Computed values

tetragonal (P42/nmc) ZrO2:Ga with Ga at a cation-site fraction of 12.5% and compensating V_O at an O-site fraction of 3.12% (clamped to the polar phase's (111) plane at 0% biaxial strain, in its own lowest orientation, one quasi-random Zr28Ga4O62 cell) was studied in r2SCAN+rVV10 (remark: the tetragonal cell is distorted, and is tetragonal only on average), where its effective coordination number of Ga equals 4.3, its mean bond length of Ga equals 1.898 Å, its effective coordination number of Zr equals 6.5, its mean bond length of Zr equals 2.145 Å, its effective coordination number of O equals 3.1 and its mean bond length of O equals 2.108 Å.

sphalerite-structure GaN:(Be,Zr) with 8.33 at.% Be and 8.33 at.% Zr relative to all cations (stress-free, one quasi-random Ga40Be4Zr4N48 cell) was studied in r2SCAN+rVV10, where its effective coordination number of Ga equals 4.0, its mean bond length of Ga equals 1.947 Å, its effective coordination number of Zr equals 4.0, its mean bond length of Zr equals 2.052 Å, its effective coordination number of Be equals 3.9 and its mean bond length of Be equals 1.821 Å.